Simulation summary

| Crystal | Case | Functional | Remark | Desorption energy of the etch product [eV] |
|---|---|---|---|---|
| α-AlF3(01-12), six-coordinated site | reaction Al(OH)3* → Al vacancy + Al(OH)3(g) at a top Al atom (originally bonded to 6 F), 1.92 nm² cell | r2SCAN+rVV10 | not checked against measurements; a state may be metastable | 6.83 |
| HfF4 surface with (100) orientation | reaction Hf(tfac)2* + 2 F* → Hf vacancy + HfF2(tfac)2(g) (tfac = trifluoroacetylacetonate) at a top Hf atom (originally bonded to 6 F), 1.52 nm² cell | rev-vdW-DF2//r2SCAN+rVV10 | not checked against measurements; a state may be metastable | 2.95 |